DFT results

compound	space group	method	partial DOS of Co 3d states at EF per eV and Co atom	partial DOS of Rh 4d states at EF per eV and Rh atom	partial DOS of Ir 5d states at EF per eV and Ir atom
CoIr12Rh3	P4/mmm	DFT (r2SCAN)	0.86	0.82	0.85